hydroxylated m-HfO<sub>2</sub>(-111) with terminal and bridging OH coverages of 2.3 and 2.3 nm⁻², Al atom (in AlClHO; bonded to O and Cl, and to 2 O of the surface) of the adsorbed product of the step O-AlMeCl* + H2O → O-AlCl(OH)* + CH4 (earlier: AlMe2Cl monomer binds at O-H and loses Me as CH4), surface coverage 0.76 nm⁻² by r2SCAN ΔSCF on r2SCAN+rVV10 geometries (remark: its lab check passed, but had no case like this; its calibration, in a metal, may not carry over; the product may have lower forms) -> core-level Al 2p3/2 binding energy (from the vacuum level of the adsorbate-free surface, calibrated to one measured line) 79.59 eV
underdense amorphous InGaZnO<sub>4</sub> of density 5.53 g/cm³, In atom (with a share of the trapped electrons; neighbours O at 2.22, 2.23 and 2.26 Å; H at 1.82 Å; nearest metal In at 2.84 Å; 1.82 Å from the defect) at an O vacancy with one H 2.5 Å away (charge -1; as H on metal; the missing O was bonded to 4 In; the metals nearest to the vacant site are In at 1.9 Å, In at 2.0 Å, In at 2.5 Å, In at 2.7 Å and Ga at 3.6 Å) by r2SCAN (remark: not checked against measurements; a learned potential made the glass; metals trap two of the electrons, and in HSE06 such forms are almost never as stable as charge +1; includes a lasting rearrangement of the glass; without the cell's charged background, about 0.2 eV higher per unit of positive charge; with the core hole its sign may differ) -> initial-state In 1s binding-energy shift (relative to its element's mean in the defect-free film) 0.34 eV, initial-state In 1s binding-energy shift (relative to the same atom without the defect) -0.07 eV
Si(111), with one F on each top Si atom, after adsorbing 1.7 F per nm², reaction HF(g) → F(surface) + 1/2 H2(g), 1.15 nm² cell by HSE06//r2SCAN+rVV10 (remark: r2SCAN+rVV10 missed its lab check on metals; a rebuilt layer, which a real surface needn't reach) -> mean reaction energy (from zero up to this coverage) -0.27 eV
Zn adatom on single-layer 1T-PtS<sub>2</sub> by r2SCAN+rVV10 (remark: this method missed its lab check on metal adatoms) -> adsorption energy from the free atom (negative if bound) -0.341 eV
boron-doped amorphous silica (4 B per 15 Si, Si<sub>30</sub>B<sub>8</sub>O<sub>72</sub> supercell), reaction Si-O + HCl → Si-Cl + H-O of one molecule with one Si-O bond, single 1.62 Å bond picked for low TS energy, attacked Si 4-fold coordinated by O, leaving O 2-fold coordinated by Si, bond angle at that O 127° by PBE0-D3(BJ) on r2SCAN+rVV10 geometries (remark: barely checked against measurements; the glass is a bond-switching model; probably about 0.2 eV too low, to judge by coupled cluster on molecules) -> transition-state energy (relative to the free gas and the empty glass) 0.83 eV, activation barrier (from the molecule's lowest state beside the bond) 1.26 eV
conversion of Ni(CO)<sub>4</sub>(g) + 2 Al(CH<sub>3</sub>)<sub>2</sub>Cl(g) into NiAl(s) + Al(CH<sub>3</sub>)Cl<sub>2</sub>(g) + 4 CO(g) + 3 CH<sub>3</sub>(g) by ωB97M(2) with measured sublimation enthalpies and rev-vdW-DF2's formation energy of the solid (remark: the same calculation in ωB97M-V missed its lab check) -> reaction enthalpy at 298 K 8.17 eV
Ti2AlN (P63/mmc), O migration by the interstitial mechanism by PBEsol on rescaled r2SCAN geometries (remark: not checked against measurements) -> migration barrier for diffusion in three dimensions (without zero-point energy) 5.25 eV, migration barrier for diffusion in three dimensions (with zero-point energy from r2SCAN) 5.25 eV
clean rutile SnO<sub>2</sub>(110), F atom (bonded to Sn of the surface) of reacted MoF6 (split into F5Mo (on O and Sn) and F (on Sn)), surface coverage 0.78 nm⁻² by PBEsol ΔSCF on r2SCAN+rVV10 geometries (remark: not checked against measurements; other products may be lower) -> core-level F 1s binding-energy shift (relative to F bonded to Mo in gaseous MoF6) -3.52 eV
short-circuited Mo(110)/Hf<sub>0.5</sub>Zr<sub>0.5</sub>O<sub>2</sub>(001)/Mo(110) capacitor with a polar Pca2_1 film, 8 cation planes thick, ordered alloy, bcc Mo strained to fit the film, abrupt single-domain model, polarization counted from cubic fluorite, with Ti in place of the metal of the electrode's first plane at its top interface, at the bottom electrode by r2SCAN+rVV10 (remark: this method missed its lab check; a band edge is near the Fermi level in r2SCAN+rVV10, so carriers may spill into the film; electrons in the film probably pin an interface's barrier; includes any change in the interface's bonding) -> change in the electron barrier on polarization switching (pointing away from the electrode minus toward it) -0.17 eV
amorphous GaZnO_x (Ga/Zn = 2/1), O atom (neighbours Ga at 1.82 Å (which has 4 O), Ga at 1.92 Å (5 O), Ga at 1.94 Å (4 O); 2.7 Å from the defect) at an O vacancy (charge 0; the missing O was bonded to 2 Ga and 1 Zn; nearest metals Zn at 1.5 Å, Ga at 1.6 Å, Ga at 1.8 Å, Ga at 3.1 Å and Ga at 3.3 Å) by HSE06 on r2SCAN geometries (remark: such values missed their lab check; a learned potential made the glass) -> quadrupole coupling C_Q of ¹⁷O 4.87 MHz, field-gradient asymmetry η 0.70
β-Si3N4(0001) with 6.0 NH2 and 6.0 NH per nm², C atom (in C3H12HfN3; bonded to 3 H and N) of the adsorbed product of the step N-Hf(NH2)(NEtMe)2* + NH3 → N-Hf(NH2)2(NEtMe)* + HNEtMe (earlier: Hf(NEtMe)4 binds at N-H and loses NEtMe as HNEtMe, then NH3 replaces the grafted group's NEtMe with NH2, releasing HNEtMe), coverage 0.67 per nm² by HSE06 ΔSCF on r2SCAN+rVV10 geometries (remark: not checked against measurements; the product may have lower forms) -> core-level C 1s binding-energy shift (relative to C bonded to 3 H and N in gaseous Hf(NEtMe)4, a mean over 4 such atoms) -1.34 eV
single Ti adatom at an A step (with a square microfacet) of Os(0001) by transition-state theory on RPBE with r2SCAN+rVV10's prefactor (remark: the same calculation in r2SCAN+rVV10 missed its lab check on barriers) -> rate per path of hopping on the terrace (25 °C) 1.6e+06 s⁻¹, rate per path of hopping on the terrace (100 °C) 3e+07 s⁻¹, rate per path of hopping on the terrace (250 °C) 8.8e+08 s⁻¹, rate per path of hopping on the terrace (400 °C) 5.7e+09 s⁻¹
a-InGaZnO (In:Ga:Zn = 1:2:1), Zn atom (bonded to 4 O; 3.94 Å from the defect) at an O vacancy (charge +2; the missing O was bonded to 1 In, 1 Ga and 1 Zn; nearest metals Ga at 1.9 Å, Zn at 2.1 Å, In at 3.0 Å, In at 3.1 Å and In at 3.4 Å) by r2SCAN (remark: such values missed their lab check; a learned potential made the glass; the structure isn't a minimum in HSE06; includes a lasting rearrangement of the glass) -> quadrupole coupling C_Q of ⁶⁷Zn 25.2 MHz, field-gradient asymmetry η 0.73
pristine Cu(110) surface, reaction SiH4 → SiH3* + H* (dissociative adsorption), 1.08 nm² slab cell by rev-vdW-DF2//r2SCAN+rVV10 (remark: not checked against measurements) -> adsorption energy before reaction (negative if bound) -0.59 eV, reaction energy (from the separated reactants to the product) -0.76 eV, reaction energy (from the separated reactants to the product, at the best site found) -1.10 eV
interstitial hydrogen close to the interface between Si<sub>3</sub>N<sub>4</sub> and GaN(1-100), 1.3 Å into the amorphous Si3N4 from interface 2, bonded to 1 N at charge +1, bonded to 1 Si at charge -1, Fermi level at the VBM of GaN, against H2 molecules by r2SCAN (remark: one site in one model; its depth differs with its charge; not checked against measurements) -> formation energy (charge +1) -2.65 eV
amorphous In-Ga oxide (In:Ga = 1:5), Ga atom (neighbours O at 1.81, 1.82, 1.82 and 1.90 Å; nearest metal Ga at 2.67 Å; 2.28 Å from the defect) at interstitial H (charge +1; as a hydroxyl; nearest metals Ga at 2.3 Å, In at 2.6 Å, Ga at 2.7 Å, In at 2.9 Å and In at 2.9 Å) by LAK ΔSCF on r2SCAN geometries (remark: not checked against measurements; a learned potential made the glass; without the cell's charged background, about 0.2 eV higher per unit of positive charge) -> core-level Ga 2p binding-energy shift (relative to its element's mean in the defect-free film) 0.35 eV
SiH<sub>2</sub>Cl<sub>2</sub>* on Ni/Si-terminated NiSi(111) bearing 1.9 pre-adsorbed N,N′-dimethylacetamidinate (Me-amd) ligands per nm², 1.54 nm² cell, Me-amd: N,N'-dimethylacetamidinate by r2SCAN+rVV10//rev-vdW-DF2 (remark: the same calculation in rev-vdW-DF2 missed its lab check on clean surfaces; an adsorbed state may be short-lived; the search may have missed a lower arrangement of the layer) -> adsorption energy (negative if bound) -0.54 eV
In_Si point defect close to the interface of amorphous SiO<sub>2</sub> on amorphous InGaZnO<sub>4</sub>, 5.8 Å into the amorphous SiO2 from interface 2, at a site bonded to 4 O, Fermi level at the VBM of amorphous InGaZnO4, against tetragonal In and Si by HISS (remark: one site in one model; a hybrid's energy for a metal is a doubtful reference; not checked against measurements) -> formation energy (charge 0) 8.24 eV, formation energy (charge -1) 9.53 eV
gas-phase dissociative ionization e⁻ + Ir(NMe2) → Ir + NMe2⁺ (rearranged) + 2 e⁻ by r2SCAN-D4//ωB97X-D3(BJ) (remark: not checked against measurements) -> thermochemical threshold energy at 0 K 8.93 eV
B-Nb<sub>2</sub>O<sub>5</sub> (No. 15), nickel at the niobium position (Ni<sub>Nb</sub>) by HSE06 (remark: a further charge may be stable; this method missed its lab check) -> highest stable charge 3 e, lowest stable charge -3 e
TaN (No. 189), helium interstitial (He<sub>i</sub>), additional low-energy He_i geometry, neighbours Ta ×1 and N ×3, nearest pristine-lattice Ta site at 1.57 Å by r2SCAN+rVV10 on rescaled r2SCAN geometries (remark: not checked against measurements) -> relative energy (above r2SCAN's most stable site, which has He next to 4 Ta and 6 N; without zero-point energy) 0.02 eV
hydroxylated (101) face of α-cristobalite (SiO<sub>2</sub>) bearing 4.9 Q³ silanols per nm², etch step (*NH)2(*O)SiF + HF(g) + NH3(g) → (*NH)2SiF2 + *OH + NH3(g) (HF breaking the Si-O back bond, with NH3 as the proton's relay; NH in place of two of the site's O neighbours), periodic slab with a lateral area of 1.63 nm² by r2SCAN+rVV10 (remark: the saddle covers only a later part of the step) -> change in the cell's outward dipole (at the transition state, from the surface before the step) 0.23 e Å
gaseous Mg(OiPr)2, name: diisopropoxomagnesium by G0W0@ωB97X-D3(BJ)//ωB97X-D3(BJ) (remark: not checked against measurements) -> binding energy of occupied level 8 (counted from the highest, with levels of like energy grouped) 18.9 eV, binding energy of occupied level 9 (counted from the highest, with levels of like energy grouped) 22.2 eV, binding energy of occupied level 10 (counted from the highest, with levels of like energy grouped) 24.0 eV, binding energy of occupied level 11 (counted from the highest, with levels of like energy grouped) 29.4 eV
polar Pca2₁ Hf<sub>0.5</sub>Zr<sub>0.5</sub>O<sub>2</sub> containing Sr on 3.12% of cation sites together with compensating O-site vacancies on 1.56% of O sites, ε = +3% (biaxial), (111) film, Zr<sub>16</sub>Hf<sub>15</sub>SrO<sub>63</sub> SQS supercell, uniform P reversal, spacer and polar layers trading places by r2SCAN+rVV10 -> volume per cation site (at the transition state) 36.20 Å³, computed band gap (at the transition state) 4.19 eV
gas-phase dissociative electron attachment e⁻ + V(NtBu)Cl3 → V(NtBu)Cl2⁻ + Cl by B2GP-PLYP-D3(BJ)//ωB97X-D3(BJ) (remark: not checked against measurements) -> thermochemical threshold energy at 0 K 2.33 eV
single Al adatom at a close-packed step of fcc Co(100) by r2SCAN+rVV10 (remark: this method missed its lab check on barriers; the program warned about an electronic state) -> hopping barrier on the upper terrace 0.505 eV, Ehrlich-Schwoebel barrier by a hop (descent saddle less terrace saddle) 0.252 eV, Ehrlich-Schwoebel barrier by exchange (descent saddle less terrace saddle) 0.261 eV
bilayer of GaSe-type Ga2SSe (Se-Ga-Ga-S from the bottom) on PtSe2 in AbC AccA stacking, stacking listed bottom to top, anions in uppercase, layers strained to a common in-plane lattice constant by HSE06-D3(BJ) on r2SCAN+rVV10 geometries (remark: not checked against measurements; rough at this method's coarser settings) -> electrostatic potential step (vacuum above minus below) -46.0 mV
zircon-type ZrSiO<sub>4</sub>, lanthanum at the zirconium position (La<sub>Zr</sub>), charge +1, spin 1, about C1 symmetry, nucleus: Si with 4 O at 1.60 to 1.65 Å, 1.65 Å from the atom with the most spin by r2SCAN on HSE06 geometries (remark: the defect's images may have set the spin's place; the isotropic part lacks core polarization) -> isotropic ²⁹Si hyperfine coupling a 12.1 MHz, axial ²⁹Si hyperfine coupling b (A∥ = a + 2b) -0.41 MHz
the aqueous cleavage of the Si-O bond of Si(CF3)(OH)2-OSiH3 (a cluster model of a low-k film or a silane's monolayer) by HF with H3O⁺, 3 further explicit waters, etchant at 1 mol/L, its parts already together, associative path by r2SCAN-D4/SMD//B3LYP-D4 (remark: this method missed its lab check) -> Gibbs energy barrier at 25 °C (largest rise from the reactants or any minimum reached first) 37.6 kJ/mol, log10 of the Eyring rate per bond in s⁻¹ (25 °C, 1 mol/L of preassociated etchant) 6.2
zinc-blende ZnS (F-43m), Au on Zn's site, net spin 2 μB at charge +1 and 1 μB at charge 0 by r2SCAN (remark: such values missed their lab check) -> effective phonon energy (charge +1, along the +1/0 configuration coordinate) 8 meV, relaxation energy (charge 0, from the geometry of charge +1) 0.16 eV, Huang Rhys factor (charge 0, from the geometry of charge +1) 11, effective phonon energy (charge 0, along the +1/0 configuration coordinate) 9 meV, emission width at 0 K (electron capture at charge +1) 0.16 eV
SnF<sub>4</sub>(001) facet, ligand transfer F* + TiCl4 → Cl* + TiFCl3, which hands Cl to a top Sn atom (originally bonded to 6 F; already with 2 Cl in place of as many F), lateral cell area of 1.65 nm² by RPBE//r2SCAN+rVV10 (remark: not checked against measurements) -> adsorption energy before reaction (negative if bound) 0.39 eV, reaction energy (from the separated reactants to the separated products) -0.02 eV, reaction energy (from the separated reactants to the adsorbed products, before desorption) 0.92 eV, desorption energy of the gaseous product -0.94 eV
Ge-terminated Si(001)-2×1, otherwise clean, reaction CH2* → CH* + H* (decomposition of an adsorbed fragment; the group's H moves to a surface Ge atom that is three or more bonds from its site) bridging neighbouring atoms of two dimers in one row (Ge and Ge), periodic cell with a 2.36 nm² cross section by r2SCAN+rVV10 (remark: the surface rearranged as it relaxed) -> zero-point correction to the activation barrier -0.20 eV